Crystal & Space group & System & Method & Remark & Shortest Ni-Ni distance (among the unstrained crystal's neighbours, at the highest stress) [Å] & Longest Ni-Ni distance (among the unstrained crystal's neighbours, at the highest stress) [Å] \\
\hline
Ni & Fm-3m & fully relaxed (001)[110] shear deformation & GGA-PBEsol & past the first instability in PBEsol & 2.36 & 2.71 \\